Calculated properties

H-covered Si(111) with one adatom bound to each topmost Si, etch step (*Si)GeH2Cl + H2O(g) → *SiH + GeH2Cl(OH)(g) (H2O breaking the last Ge-Si back bond), in-plane cell area of 1.15 nm²
functional: r2SCAN+rVV10
change in the cell's outward dipole (at the transition state, from the surface before the step): 0.38 e Å
Hirshfeld charge of the reacting Si atom (at the transition state): -0.08 e
Hirshfeld charge of the reacting Ge atom (at the transition state): 0.40 e
Hirshfeld charge of the reacting O atom (at the transition state): -0.16 e
Hirshfeld charge of the reacting H atom (at the transition state): 0.07 e
change in the cell's outward dipole (after the step, with any gaseous product gone, from the surface before the step): 0.18 e Å

O adlayer on the Ir(100) surface, A = 1.19 nm²
functional: rev-vdW-DF2
work function (7.6 per nm²): 6.65 eV
mean Bader charge per adsorbate (7.6 per nm²): -0.69 e
work function (10.1 per nm²): 7.13 eV
mean Bader charge per adsorbate (10.1 per nm²): -0.66 e
work function (13.4 per nm²): 7.54 eV
mean Bader charge per adsorbate (13.4 per nm²): -0.63 e

monoclinic zirconia, (C_O–Ti_Zr) defect complex, charge +2, on the O site with 3 Zr at 2.05 to 2.16 Å, atom: O with 1 C at 1.49 Å, 2 Zr at 2.21 to 2.22 Å and 1 Ti at 2.34 Å, 1.5 Å from the defect
functional: HSE06 ΔSCF on r2SCAN geometries
remark: such values missed their lab check
core-level O 1s binding-energy shift (relative to the same site in the perfect crystal): 1.80 eV
core-level O 1s binding-energy shift (relative to the mean over O's sites in the perfect crystal): 1.55 eV

monoclinic hafnium oxide, (C_O–Ta_Hf) defect complex, charge 0, spin 1/2, on the O site with 4 Hf at a mean 2.20 Å, about C1 symmetry, nucleus: C with 1 Ta at 2.03 Å and 3 Hf at 2.25 to 2.34 Å, part of the defect and with the most spin
functional: DD-PBE0 on HSE06 geometries
remark: this charge is never the stable one
isotropic ¹³C hyperfine coupling a: 28.0 MHz
axial ¹³C hyperfine coupling b (A∥ = a + 2b): 57.4 MHz
net spin on the atom (in its Voronoi cell): 0.688 electrons

reaction Ti(CH3)2Cp2* → Ti(CH3)Cp2* + CH3* on Si-terminated C54-TiSi2(111) precovered with 17.6 Ti per nm², A = 1.82 nm²
functional: optB88-vdW//rev-vdW-DF2
remark: the same calculation in rev-vdW-DF2 missed its lab check on clean surfaces' barriers; the program warned about an electronic state; a lower path, on which other bonds change too, may exist; only an estimate, as no saddle converged; it binds differently on the clean surface
energy of the transition state less that on the clean surface, both relative to the gas: -1.74 eV

amorphous In-Zn oxide (In:Zn = 5:1), In atom (bonded to 5 O; 2.63 Å from the defect) at interstitial H (charge +1; as a hydroxyl; nearest metals Zn at 2.3 Å, In at 2.4 Å, In at 2.4 Å, In at 2.6 Å and In at 3.7 Å)
functional: LAK on r2SCAN geometries
remark: such values missed their lab check, which had only other elements; a learned potential made the glass
quadrupole coupling C_Q of ¹¹⁵In: 171 MHz

TiC (space group Fm-3m), interstitial S, another low site, S takes a site of C and pushes that atom out, S next to 6 Ti and 3 C, host C displaced off the lattice sites, 0.03 Å from the nearest ideal C site
functional: PBEsol on rescaled r2SCAN geometries
remark: not checked against measurements; the lowest interstitial has a host atom off its site, which may take a high barrier to reach
relative energy (above r2SCAN's most stable site, which has S next to 6 Ti, host C displaced off the lattice sites; without zero-point energy): 0.25 eV

4H-SiC(0001) with bilayer-height steps and H termination away from the reaction site, reaction H(g) + NH2* → NH* + H2(g) (abstraction by a radical) at a surface C atom at a step's edge, next to an H-covered C atom, in-plane cell area 2.62 nm²
functional: r2SCAN+rVV10
zero-point correction to the activation barrier (from the adsorbed state): -0.08 eV
zero-point correction to the transition-state energy (relative to the separated reactants): -0.06 eV
zero-point correction to the adsorption energy before reaction: 0.02 eV

amorphous SiO2 with 4.1 OH per nm², band of the rock of CH3 bonded to N (one mode per cell) at the reacting site after the step O-H* + (O)2Hf(NEtMe)2* → (O)3Hf(NEtMe)* + HNEtMe (earlier: Hf(NEtMe)4 binds at O-H and loses NEtMe as HNEtMe, then the grafted group loses NEtMe as HNEtMe to another O-H), 1.5 nm² cell
functional: PBEsol
remark: not checked against measurements; one small patch, and a learned potential made the glass; the product may have lower forms
infrared intensity (per cell, field normal to the surface): 0.0 km/mol

transition state for formation of SiHCl₂SiBr₃ and HBr from SiBr₄ and SiH₂Cl₂ by homogeneous vapor-phase silylation, on the singlet potential energy surface
functional: ωB97X-D3(BJ)
magnitude of the imaginary frequency: 958 cm-1
Br-Si distance (additional bond between the two reactants): 3.55 Å
Br-Si Mayer bond order (additional bond between the two reactants): 0.12
Si-H distance (additional bond between the two reactants): 1.67 Å
Si-H Mayer bond order (additional bond between the two reactants): 0.32
total Hirshfeld charge on the first reactant's atoms: -0.13 e

Ru (space group P63/mmc), Ti-B pair (Ti on Ru's site and interstitial B), 96-site supercell, 3.31 Å apart, sharing 3 host neighbours, B beside 6 Ru
functional: PBEsol on rescaled r2SCAN geometries
remark: not checked against measurements
binding energy (positive if they attract): 0.133 eV

theta-alumina, (Mg_Al–Mg_Al) defect complex, charge +1, spin 3/2, on the Al site with 4 O at a mean 1.77 Å and the Al site with 6 O at a mean 1.93 Å, about C1 symmetry, nucleus: Mg with 6 O at 1.96 to 2.12 Å, part of the defect, 2.06 Å from the atom with the most spin
functional: HSE06
remark: the isotropic part lacks core polarization
isotropic ²⁵Mg hyperfine coupling a: 0.74 MHz
axial ²⁵Mg hyperfine coupling b (A∥ = a + 2b): -0.11 MHz

gaseous ScCl2(OSiMe3), name: dichloro(trimethylsiloxo)scandium
functional: binary-encounter-Bethe (BEB) theory on G0W0 levels//ωB97X-D3(BJ)
remark: not checked against measurements
total electron-impact ionization cross section at 12 eV: 0.366 Å²
total electron-impact ionization cross section at 15 eV: 3.28 Å²
total electron-impact ionization cross section at 20 eV: 9.29 Å²
total electron-impact ionization cross section at 30 eV: 17.2 Å²
total electron-impact ionization cross section at 50 eV: 23.4 Å²
total electron-impact ionization cross section at 70 eV: 24.6 Å²

amorphous InGaZnO₄ cooled from the melt at 270 K/ps, In atom (neighbours O at 2.00, 2.05 and 2.23 Å; nearest metal In at 3.07 Å; 2.52 Å from the defect) with the most spin in its sphere at an O vacancy holding one H (charge 0; as H on metal; the missing O was bonded to 1 In and 3 Zn; nearest metals Zn at 1.9 Å, Zn at 2.1 Å, Zn at 2.3 Å, In at 2.5 Å and Ga at 3.7 Å)
functional: r2SCAN
remark: a learned potential made the glass; the structure isn't a minimum in HSE06; this form is never the stable one in HSE06
net s spin on the atom (in its PAW sphere): 0.168 electrons
net p spin on the atom (in its PAW sphere): 0.103 electrons
net d spin on the atom (in its PAW sphere): -0.003 electrons

reaction Ru(CO)4* → Ru(CO)3* + CO* on Ru/Si-terminated CsCl-type RuSi(110) precovered with 10.3 H per nm², A = 0.97 nm²
functional: r2SCAN+rVV10//rev-vdW-DF2
remark: the same calculation in rev-vdW-DF2 missed its lab check on clean surfaces' barriers; the layer rearranges into a higher form than its reference, and a lower one may exist; only an estimate, as no saddle converged; the clean surface's value is doubtful
energy of the transition state less that on the clean surface, both relative to the gas: 0.02 eV

In₂O₃ (amorphous), O atom (bonded to 3 In at 2.07 to 2.22 Å), undefected host, quenched structure no. 7
functional: r2SCAN
remark: such values missed their lab check; a learned potential made the glass
quadrupole coupling C_Q of ¹⁷O: 5.46 MHz
field-gradient asymmetry η: 0.72